Calculated properties

a-InGaZnO$_{4}$ cooled at a rate of 270 × 10¹² K/s, O atom (bonded to 2 In and 2 Zn at 1.93 to 2.22 Å), quenched structure 4, no defects
functional: LAK on r2SCAN geometries
remark: such values missed their lab check; a learned potential made the glass
¹⁷O quadrupolar coupling constant C_Q: 1.74 MHz